LiLa$_3$MgO$_6$ (R$\bar{3}$c); r2SCAN; enthalpy of formation: -3.25 eV per atom
CeTh3O8 (Pm-3m); r2SCAN; enthalpy of formation: -4.07 eV per atom
Cu$_2$Mo$_3$O$_{12}$ (R$\bar{3}$c); r2SCAN+U; enthalpy of formation: -1.46 eV per atom
Ti$_3$Zn$_2$N$_2$ (P$\bar{3}$m1); r2SCAN; enthalpy of formation: -1.19 eV per atom
Na$_5$TlC$_{12}$(BH$_4$)$_2$ (P2$_1$/m); r2SCAN+rVV10; enthalpy of formation: -0.17 eV per atom
HfSnO$_4$ (Amm2); r2SCAN; enthalpy of formation: -2.81 eV per atom
Sc$_3$AlC$_3$ (Pnma); r2SCAN; enthalpy of formation: -0.60 eV per atom
Al$_6$TeO$_{12}$ (R$\bar{3}$); r2SCAN; enthalpy of formation: -2.73 eV per atom
Zn$_4$PS$_2$Cl (I$\bar{4}$); HSE06; enthalpy of formation: -0.80 eV per atom
La$_2$Ti$_2$SiO$_9$ (C2/m); r2SCAN; enthalpy of formation: -3.54 eV per atom
Fe$_2$Ni$_7$ (P$\bar{3}$1m); r2SCAN; enthalpy of formation: -0.04 eV per atom
RuIr2Zn9 (P63/mmc); r2SCAN; enthalpy of formation: -0.21 eV per atom